La5Pd2Sn in I4/mcm was studied in DFT-r2SCAN, where its La-5d N(EF) per eV per La atom equals 1.02, its La-4f N(EF) per eV per La atom equals 0.11, its Pd-4d N(EF) per eV per Pd atom equals 0.17, its Sn-5s N(EF) per eV per Sn atom equals 0.030 and its Sn-5p N(EF) per eV per Sn atom equals 0.26. Ga6Al in P4/nbm was studied in DFT-r2SCAN, where its Vzz at the Al nucleus equals -2.72 ×10²¹ V/m², its ηQ(Al) equals 0.00, its magnitude of CQ(Al) equals 9.64 MHz and its highest Al NQR frequency equals 2.89 MHz. Within r2SCAN+rVV10, SnC5ONH4SCl in P-1 is found to have a mean Bader basin volume V_Bader of N of 9.4 Å^3, a mean Bader basin volume V_Bader of H of 6.0 Å^3, a mean Bader basin volume V_Bader of Sn of 27.4 Å^3, a mean Bader basin volume V_Bader of C of 10.3 Å^3, a mean Bader basin volume V_Bader of O of 14.7 Å^3 and a mean Bader basin volume V_Bader of S of 26.9 Å^3. Within r2SCAN + spin-orbit coupling, monoclinic NaCa2ReO6 (sodium calcium rhenium oxide) in P21/c is found to have a valence-band spin-splitting energy of 0.00 meV, a valence-band spin-splitting strength αv of 0.00 eV Å, a CB spin splitting of 0.00 meV and a conduction band spin splitting parameter αc of 0.00 eV Å. Co4PdPt3 in C2/m was studied in DFT-r2SCAN, where its E_f equals -0.06 eV atom⁻¹. Within DFT-r2SCAN, orthorhombic intermetallic Zr4PtZn3 in Pmm2 is found to have an E_f of -0.48 eV atom⁻¹. Within DFT-r2SCAN, K3B6O10Cl in R3m is found to have a K 3p electron count per atom (filled states) of 6.0, a barycentre of the filled part of the K 3p band referenced to the valence band edge Ev of -10.98 eV, a B 2p electron count per atom (filled states) of 1.1, a barycentre of the filled part of the B 2p band referenced to the valence band edge Ev of -5.44 eV, an O 2p electron count per atom (filled states) of 4.9 and a barycentre of the filled part of the O 2p band referenced to the valence band edge Ev of -3.28 eV. Zr4NiN2 in Cmcm was studied in DFT-r2SCAN, where its real part of the dielectric function at 633 nm equals 2.4 and its imaginary part of the dielectric constant at a wavelength of 633 nm equals 16. Within DFT-r2SCAN, tetragonal CdCrPa2O8 (cadmium chromium protactinium oxide) in I-4 is found to have a DOS effective mass md* of the conduction band of 7.7 m₀, a Nc at room temperature of 5.4e+20 cm⁻³, an energy of the next same-spin conduction band above the lowest conduction band of 0.00 eV, a ΔE from CBM to opposite-spin CBM of 0.41 eV, a hole effective mass mp* of 5.7 m₀ and a density of states effective mass of holes of 6.9 m₀. BaAg2SbSe4 in I222 was studied in r2SCAN+rVV10, where its shortest Ag–Se bond length equals 2.57 Å, its shortest Sb–Se bond length equals 2.64 Å and its shortest Ba–Se bond length equals 3.40 Å. Within DFT-r2SCAN, orthorhombic intermetallic SrIrGa3Al in Pmma is found to have a free-carrier plasma frequency of 3.87 eV, a root mean square (RMS) electron velocity on the Fermi surface of 6.72 ×10⁵ m/s, a ρ·λ of 23.3 ×10⁻¹⁶ Ω m², an ωp,min of 3.20 eV, a plasma frequency along the direction where it is highest of 4.43 eV and a ρ0λ along the best axis of 18.6 ×10⁻¹⁶ Ω m². Within DFT-r2SCAN, tetragonal intermetallic Y2MnIr4Ga3 in P-4m2 is found to have an E_f of -0.76 eV atom⁻¹.